S impurity occupying Si site 5 in the amorphous Ti₀.₅₀Si₀.₅₀ contact film on Si (sample 3, neighbouring atoms: 8 Ti and 1 Si) by HSE06 + SOC -> impurity segregation energy from the bulk -3.28 eV, ΔSBH for electrons 0.198 eV
As-on-Si defect in atomic layer 5 (site 1, next to 4 Si atoms) of the Si/amorphous Ti₀.₅₀Si₀.₅₀ junction, wide sample 1 by r2SCAN (VASP, unrelaxed) -> impurity segregation energy from the bulk -0.27 eV, ΔSBH for electrons -0.389 eV
As for Si in plane 1 (site 1, with 1 Ge and 3 Si as neighbours) at a contact of amorphous Ti0.33(Si,Ge)0.67 on Si0.5Ge0.5, sample 3 by r2SCAN (VASP, relaxed) -> impurity segregation energy from the bulk -0.786 eV, ΔSBH for electrons -0.363 eV, added volume ΔV from the dopant 1.32 Å3
Se impurity occupying Si site 13 in the amorphous Ti₀.₅₀Si₀.₅₀ contact film on Si (sample 8, neighbouring atoms: 6 Ti and 1 Si) by PET-MAD (a learned potential, unrelaxed) -> impurity segregation energy from the bulk -1.89 eV
Sn impurity occupying Si site 4 in the amorphous Ti₀.₅₀Si₀.₅₀ contact film on Si (sample 19, neighbouring atoms: 4 Ti and 2 Si) by r2SCAN (VASP, relaxed, spin orbit: False) -> impurity segregation energy from the bulk 0.319 eV, ΔSBH for electrons 0.116 eV, added volume ΔV from the dopant 13.0 Å3
sulfur dopant occupying silicon site 4 (surrounded by 4 Si) in atomic plane 5 of wide sample 5 of an amorphous Ti₀.₅₀(Si,Ge)0.50 contact to Si₀.₅Ge₀.₅ by HSE06 + SOC -> impurity segregation energy from the bulk -0.713 eV, ΔSBH for electrons -0.593 eV
In in a void of the film (site 1, with 1 Ti and 8 Si as neighbours) at a contact of amorphous Ti0.50Si0.50 on Si, sample 25 by r2SCAN (VASP, relaxed, spin orbit: False) -> impurity segregation energy from the bulk -1.15 eV, ΔSBH for electrons 0.153 eV, added volume ΔV from the dopant 8.88 Å3
phosphorus incorporated interstitially in an amorphous Ti₀.₅₀(Si,Ge)0.50 film contacting Si₀.₅Ge₀.₅ (site 1 of sample 14, with 1 titanium, 2 germanium and 4 silicon neighbors) by r2SCAN (our DFT code, on VASP's structure) -> impurity segregation energy from the bulk 1.01 eV, ΔSBH for electrons 0.0202 eV
S for Si in plane 4 (site 1, with 4 Si as neighbours) at a contact of amorphous Hf0.50Si0.50 on Si, sample 4 by PET-MAD (a learned potential, unrelaxed) -> impurity segregation energy from the bulk -0.11 eV
substitutional Sb on Si site 5 (1 Ti and 4 Si neighbours) in plane 1 of the a-Ti₀.₅₀Si₀.₅₀/Si contact (wide sample 6) by r2SCAN (VASP, relaxed) -> impurity segregation energy from the bulk -0.535 eV, ΔSBH for electrons -0.0819 eV, added volume ΔV from the dopant 7.89 Å3
substitutional As on Si site 1 of plane 1, with 4 Si nearest neighbors, in sample 4 of an amorphous Y₀.₃₃Si₀.₆₇ contact to Si by r2SCAN (VASP, relaxed) -> impurity segregation energy from the bulk -0.57 eV, ΔSBH for electrons -0.273 eV, added volume ΔV from the dopant 5.24 Å3
Sb for Si in plane 4 (site 1, with 4 Si as neighbours) at a contact of amorphous Zr0.50Si0.50 on Si, sample 2 by r2SCAN (VASP, relaxed) -> impurity segregation energy from the bulk -0.539 eV, ΔSBH for electrons -0.282 eV, added volume ΔV from the dopant 1.19 Å3
amorphous Ti₀.₃₃(Si,Ge)0.67 contact to Si₀.₅Ge₀.₅ with Si replaced by Ga at film site 7 (sample 4, neighbouring atoms 4 Ti, 2 Ge and 2 Si) by r2SCAN (VASP, relaxed) -> impurity segregation energy from the bulk -0.429 eV, ΔSBH for electrons 0.00746 eV, added volume ΔV from the dopant 2.05 Å3
P for Ge in plane 2 (site 1, with 4 Ge as neighbours) at a contact of amorphous Ti0.50Ge0.50 on Ge, sample 2 by r2SCAN (VASP, relaxed) -> impurity segregation energy from the bulk -0.665 eV, ΔSBH for electrons -0.233 eV, added volume ΔV from the dopant -1.98 Å3
Ga impurity occupying Si site 8 in the amorphous Ti₀.₅₀Si₀.₅₀ contact film on Si (sample 15, neighbouring atoms: 7 Ti and 2 Si) by HSE06 + SOC -> impurity segregation energy from the bulk -0.761 eV, ΔSBH for electrons -0.0804 eV
P for Si in plane 4 (site 7, with 4 Si as neighbours) at a contact of amorphous Ti0.50Si0.50 on Si, wide sample 5 by r2SCAN (VASP, relaxed) -> impurity segregation energy from the bulk -0.389 eV, ΔSBH for electrons -0.471 eV, added volume ΔV from the dopant -2.07 Å3
substitutional Se on Si site 1 of plane 1, with 4 Si nearest neighbors, in sample 1 of an amorphous Pt₀.₅₀Si₀.₅₀ contact to Si by HSE06 + SOC -> impurity segregation energy from the bulk -1.68 eV, ΔSBH for electrons -0.558 eV
Si₀.₅Ge₀.₅/amorphous Ti₀.₅₀(Si,Ge)0.50 interface (sample 2) with Se in place of Si at site 1 of layer 5 (neighboring atoms: 2 Ge and 2 Si) by HSE06 + SOC -> impurity segregation energy from the bulk -0.462 eV, ΔSBH for electrons -0.617 eV
amorphous Ti₀.₅₀(Si,Ge)0.50 contact to Si₀.₅Ge₀.₅ with Si replaced by C at film site 6 (sample 12, neighbouring atoms 4 Ti, 1 Ge and 1 Si) by r2SCAN (VASP, relaxed, cutoff ev: 400) -> impurity segregation energy from the bulk -0.752 eV, ΔSBH for electrons -0.0468 eV, added volume ΔV from the dopant -11.2 Å3
substitutional B on Si site 1 of plane 2, with 4 Si nearest neighbors, in sample 12 of an amorphous Ti₀.₅₀Si₀.₅₀ contact to Si by PET-MAD (a learned potential, unrelaxed) -> impurity segregation energy from the bulk -0.0491 eV
antimony substituted for silicon at site 1 (next to 1 Ge and 3 Si) in atomic plane 4 of wide sample 6 of an amorphous Ti₀.₅₀(Si,Ge)0.50 contact on Si₀.₅Ge₀.₅ by PET-MAD (a learned potential, unrelaxed) -> impurity segregation energy from the bulk -0.0215 eV
In dopant occupying Si site 4 in plane 2 of an amorphous Zr₀.₅₀Si₀.₅₀ contact to Si (1 Zr and 4 Si nearest neighbors, sample 3) by r2SCAN (VASP, relaxed, spin orbit: False) -> impurity segregation energy from the bulk -1.44 eV, ΔSBH for electrons 0.236 eV, added volume ΔV from the dopant 6.49 Å3
substitutional Sb on Si site 1 of plane 4, with 4 Si nearest neighbors, in sample 1 of an amorphous Pt₀.₅₀Si₀.₅₀ contact to Si by HSE06 + SOC (our DFT code) -> impurity segregation energy from the bulk -0.782 eV, ΔSBH for electrons -1.21 eV
Si₀.₅Ge₀.₅/amorphous Ni₀.₅₀(Si,Ge)0.50 interface (sample 1) with Ga in place of Si at site 2 of layer 4 (neighboring atoms: 2 Ge and 2 Si) by r2SCAN (VASP, relaxed) -> impurity segregation energy from the bulk -0.243 eV, ΔSBH for electrons 0.623 eV, added volume ΔV from the dopant 0.609 Å3